Cu3NO4 (space group P-3m1, no. 164) was studied in r2SCAN+D3(BJ) (remark: doubtful: the gap is so narrow that the bands may be inverted), where its hole effective mass (harmonic mean over directions) equals 2.804 m_e. TiSn2S3Se3 (space group R3) was studied in MS-PBEl (remark: doubtful: the gap is so narrow that the bands may be inverted), where its hole effective mass (harmonic mean over directions) equals 0.377 m_e. Within r²SCAN, C12H36Cl12O6S6Tc3 (space group P-1) (remark: doubtful) is found to have a hole effective mass (harmonic mean over directions) of 5.371 m_e. Within HISS, Ag2FeGeSe4 (space group Pmn21, no. 31) (remark: not the ground state) is found to have a hole effective mass (harmonic mean over directions) of 0.395 m_e and a maximum local spin moment of 3.636 μB. BaNiO2 (space group Cmcm) (+2.4% biaxial strain in the (100) plane, other dimensions held) was studied in LDA (remark: doubtful), where its hole effective mass (harmonic mean over directions) equals 1.567 m_e. GaBr2I (space group C2/m, no. 12) (at 2 GPa) was studied in rev-vdW-DF2 (remark: doubtful), where its hole effective mass (harmonic mean over directions) equals 1.510 m_e. Kr (space group Fm-3m, no. 225) (at 8 GPa) was studied in rSCAN (remark: doubtful), where its hole effective mass (harmonic mean over directions) equals 0.983 m_e. Mg2Ge2BiSb3 (space group C2, no. 5) was studied in r²SCAN, where its hole effective mass (harmonic mean over directions) equals 0.082 m_e. Within r²SCAN, AgSbS2 (space group Pnma, no. 62) (+1% biaxial strain in the (010) plane, other dimensions held) is found to have a hole effective mass (harmonic mean over directions) of 1.513 m_e, an E_strained − E_unstrained of 1.102 meV atom⁻¹ and an average in-plane stress (tensile positive) of 0.790 GPa. Within LAK, Li5NI2 (space group Immm, no. 71) (on the lattice of Li5NBr2) (remark: doubtful) is found to have a hole effective mass (harmonic mean over directions) of 3.108 m_e. CaMgPH (space group R-3m) (+2% biaxial strain in the (0001) plane, other dimensions held) was studied in PBEsol, where its hole effective mass (harmonic mean over directions) equals 0.378 m_e, its E_strained − E_unstrained equals 6.193 meV atom⁻¹ and its average in-plane stress (tensile positive) equals 2.729 GPa. SrCaF4 (space group P4/mmm) was studied in PBEsol (remark: doubtful), where its hole effective mass (harmonic mean over directions) equals 3.119 m_e. Sb2S3 (space group P21/m, no. 11) was studied in PBEsol+D3(BJ), where its hole effective mass (harmonic mean over directions) equals 0.340 m_e. KBaP (space group F-43m) (+2.4% biaxial strain in the (110) plane, other dimensions held) was studied in LDA (remark: doubtful), where its hole effective mass (harmonic mean over directions) equals 1.166 m_e. ordered Ge1.5Si1.5N4 (space group R3, no. 146) was studied in SCAN+rVV10 (remark: doubtful), where its hole effective mass (harmonic mean over directions) equals 1.458 m_e. Within PBEsol, CdBe4S3Te2 (space group Imm2) (+2.25% shear strain between [001] and [100]) is found to have a hole effective mass (harmonic mean over directions) of 0.433 m_e, an E_strained − E_unstrained of 1.425 meV atom⁻¹ and a stress in shear of 1.067 GPa. Within LDA, GeC2O4 (space group C2/c) is found to have a hole effective mass (harmonic mean over directions) of 1.627 m_e. ordered In0.125Al0.875As0.875P0.125 (space group Cm, no. 8) (at 6 GPa) was studied in r²SCAN, where its hole effective mass (harmonic mean over directions) equals 0.324 m_e. Within MGGAC, CH7Ga3O (space group P-1, no. 2) (remark: doubtful) is found to have a hole effective mass (harmonic mean over directions) of 1.126 m_e. Be2BO3H (space group R-3c, no. 167) (+3% biaxial strain in the (0001) plane, other dimensions held) was studied in mTASK, where its hole effective mass (harmonic mean over directions) equals 1.784 m_e. Within r²SCAN, tetragonal SiS2 is found to have a hole effective mass (harmonic mean over directions) of 1.141 m_e. ordered Ga0.6Al0.4P0.8As0.2 (space group R3m, no. 160) (on the lattice of In3Al2P4As) was studied in SOGGA11, where its hole effective mass (harmonic mean over directions) equals 0.159 m_e. K2CdCl2Br2 (space group I4/mmm, no. 139) was studied in vdW-DF-cx (remark: doubtful), where its hole effective mass (harmonic mean over directions) equals 1.937 m_e. chlorothiazide form I (C7H6ClN3O4S2) was studied in r2SCAN+D3(BJ) (remark: doubtful: the cell isn't fully relaxed), where its hole effective mass (harmonic mean over directions) equals 6.018 m_e. Within PBEsol, CaBiAsO6 (space group P312) is found to have a hole effective mass (harmonic mean over directions) of 3.756 m_e. C10H12O8 (space group P-1, no. 2) (at 4.5 GPa) was studied in HSE06+D3(BJ) (remark: doubtful), where its hole effective mass (harmonic mean over directions) equals 3.497 m_e. Within rVV10, SnPbCd2Br4I4 (space group P-1) (+1.5% biaxial strain in the (100) plane) is found to have a hole effective mass (harmonic mean over directions) of 1.344 m_e, an E_strained − E_unstrained of 1.699 meV atom⁻¹ and an average in-plane stress (tensile positive) of 0.489 GPa. ScSbLa2O6 (space group R3, no. 146) was studied in r²SCAN (remark: doubtful), where its hole effective mass (harmonic mean over directions) equals 4.163 m_e. NaO (space group P63/mmc, no. 194) was studied in PBEsol+D3(BJ) (remark: doubtful), where its hole effective mass (harmonic mean over directions) equals 1.954 m_e. Within LDA, InAl5P6 (space group C222, no. 21) (-2.25% biaxial strain in the (001) plane, other dimensions held) is found to have a hole effective mass (harmonic mean over directions) of 0.336 m_e. Na3Cu3As2Se2S6 (space group P1, no. 1) (on the lattice of Na3Cu3P2Se2S6) was studied in HLE16, where its hole effective mass (harmonic mean over directions) equals 1.149 m_e. Within r2SCAN+D3(BJ), C8H4N2 (space group P21/c, no. 14) (at 3 GPa) is found to have a hole effective mass (harmonic mean over directions) of 1.207 m_e.